Computed values

## Sc₃Bi₂Se (space group C2/m), neutral V_Bi center (site 3 of 3), 36-atom cell
r2SCAN meta-GGA results
electronic density of states near the Fermi level (within about 0.4 eV): 0.494 states/eV per atom

## Sc₄InAlN₆ (space group Pmm2), Sn_In center, 1 in 4
GGA-PBEsol results
energy of substitution: -0.01 eV

## Pd3Au7 (space group C2/m)
GGA-PBEsol results
electronic density of states near the Fermi level (within about 0.4 eV): 0.421 states/eV per atom

## Nb₄GaSb₂ (space group I4/mcm)
PET-OMat-S (machine-learned potential) results
atomic volume: 19.8 Å3/atom

## ordered Si₀.₅Sn₀.₅ (space group P1), Sb_Sn center (next to 2 Si and 2 Sn), 1 in 16
r2SCAN meta-GGA results
energy of substitution: 0.43 eV

## Y₃ZrIr₈ (space group Cm), Ca_Y center (next to 12 Ir, 1 Y and 3 Zr), 1 in 9
r2SCAN meta-GGA results
electronic density of states near the Fermi level (within about 0.4 eV): 0.685 states/eV per atom

## La2NiAgZn (space group P21/m), (001) surface, 20.7 Å film
r²SCAN+rVV10 results
calculated Eg: 0.00 eV

## Ti3Pd3Ge2Si (space group P-62m), (10-10) surface, 22.6 Å film
HSE06 hybrid DFT results
remark: doubtful: it includes the strain energy of another functional's geometry
surface energy: 2.15 J/m²

## Ba₃SrBi₂S (space group Immm)
r2SCAN meta-GGA results
remark: doubtful: the cell and its end members may not have kept one structure
mixing energy relative to Sr₄Bi₂S and Ba₄Bi₂S in the I4/mmm structure: -30.04 meV/atom

## Cu₈Ge (space group I4/mmm)
r2SCAN meta-GGA results
length of lattice vector a: 7.610 angstrom
unit-cell edge length c: 3.679 angstrom
mass density: 9.056 g/cm^3
nearest-neighbor distance averaged over all atoms: 2.520 angstrom
smallest interatomic separation: 2.505 angstrom

## tellurium dioxide (space group Fdd2), (010) surface, 10.6 Å film
HSE06 hybrid DFT results
ionisation energy: 6.72 eV

## chalcopyrite lithium aluminum telluride, Cd_Al center, 1 in 16
PBEsol+D3 results
calculated widest band gap in the vicinity of the Fermi level: 2.253 eV
calculated energy gap between occupied and unoccupied states: 0.000 eV

## CsNbP₂O₈ (space group C2/m), neutral Hᵢ center, 36-atom cell
LDA+U results
remark: doubtful: the cells may be in different spin or electronic states, so their differences needn't come from the stated change
calculated widest band gap in the vicinity of the Fermi level: 2.938 eV
calculated energy gap between occupied and unoccupied states: 0.000 eV

## Sb₂SnSe₅ (space group P1), neutral V_Sb center (site 1 of 2), 32-atom cell
vdW-DF2 results
total spin moment per cell: 1 μB
maximum atom-resolved spin moment: 0.367 μB

## MgCoO₃ (space group R3̄)
SCAN+rVV10 results
maximum atom-resolved spin moment: 0.599 μB

## Ga₆AlP₇ (space group Imm2)
r²SCAN+D4+SOC results
calculated widest band gap in the vicinity of the Fermi level: 1.827 eV
calculated energy gap between occupied and unoccupied states: 1.827 eV